Simulation summary

Within DD-RSH-CAM, an Ag-for-Pb substitution in rock-salt lead(II) sulfide is found to have a shortest Ag–S bond length, q = -1 of 2.64 angstrom and a magnitude of the Ag displacement from its lattice site for defect charge -1 of 0.63 angstrom.